Calculated properties

When orthorhombic titanium dichloride (Fmm2) ((010) plane strained biaxially by +0.5%) is calculated with DFT (LDA) (remark: doubtful), the direction-averaged hole mass m_h (harmonic mean) is 1.237 m_0. We ran WC on BaF2 (P63/mmc) (at 16 GPa) and found that its direction-averaged hole mass m_h (harmonic mean) is 1.880 m_0 and its median optical excitation energy is 13.05 eV. When Sc4In3N7 (I4/mmm) (at 12 GPa) is calculated with WC (remark: doubtful: the gap is so narrow that the bands may be inverted), the direction-averaged hole mass m_h (harmonic mean) is 0.462 m_0. We ran DFT (PBEsol) on Ag3LaGa2O6 (C2/m) (+1% uniaxial strain along [100]) (remark: doubtful) and found that its direction-averaged hole mass m_h (harmonic mean) is 1.480 m_0. We ran DFT (LDA) on rhombohedral carbon dioxide (R3̄c) and found that its direction-averaged hole mass m_h (harmonic mean) is 5.053 m_0. When monoclinic AsFCl₂ (Cm) (under 2 GPa) is calculated with r2SCAN+D3(BJ) (remark: doubtful: it relaxed to a cell whose proportions differ from the given one's by over 8%), the direction-averaged hole mass m_h (harmonic mean) is 1.280 m_0. When orthorhombic Zn₂Cd₂SSeTe₂ (Amm2) ((001) plane strained biaxially by -2.4%) is calculated with PBEsol+D3(BJ) (remark: doubtful: the differences between the cells may be largely numerical noise or rounding), the direction-averaged hole mass m_h (harmonic mean) is 0.170 m_0. When rhombohedral SrBi₂SnO₆ (R3) is calculated with DFT (PBEsol), the direction-averaged hole mass m_h (harmonic mean) is 7.553 m_0. When monoclinic dibarium trisilicate (P2₁) ((001) plane strained biaxially by -1.5%) is calculated with HSEsol+SOC (remark: doubtful), the direction-averaged hole mass m_h (harmonic mean) is 4.962 m_0. We ran DFT (PBEsol) on orthorhombic Ag₃PSe₄ (Pmn2₁) (+1.6% (100) biaxial strain, out-of-plane dimension fixed) (remark: doubtful: the gap is so narrow that the bands may be inverted) and found that its direction-averaged hole mass m_h (harmonic mean) is 0.808 m_0. We ran DFT (r2SCAN) on Zn6Hg2S6TeSe (Imm2) and found that its direction-averaged hole mass m_h (harmonic mean) is 0.294 m_0. When NaGaO2 (R-3m) (on the lattice of AgGaO2) is calculated with hybrid DFT (HSE06) (remark: doubtful), the direction-averaged hole mass m_h (harmonic mean) is 1.225 m_0.